crystal & space group & theory & remark & result \\
\hline
SrCaPtAl & R3m & hybrid DFT (HSE06) & doubtful: it includes the strain energy of another functional's geometry & formation energy -0.71 eV per atom \\
rhombohedral ScAuTe2 & R3m, rhombohedral & MACE-MPA-0 (machine-learned potential) & - & elastic stiffness coefficient c44 13.23 GPa; ν_VRH 0.366; v_L (polycrystal) 3.164 km/s; polycrystalline shear wave velocity 1.454 km/s; Θ_D (elastic) 158.1 K \\
orthorhombic InGa3Al2Sb6 & C222, orthorhombic & DFT (r2SCAN) & - & orientationally averaged effective hole mass (harmonic average) 0.128 m_0 \\
cubic Nb3Rh & Fm-3m, cubic & MACE-MPA-0 (machine-learned potential) & - & formation energy -0.20 eV per atom \\